Simulation summary

We ran MACE-MPA-0 (machine-learned potential) on VTiCs4F10 (C2/m) and found that its bulk modulus B0 is 26 GPa. When Ta6GeSb (Pm-3) is calculated with MACE-MPA-0 (machine-learned potential), the bulk modulus B0 is 224 GPa.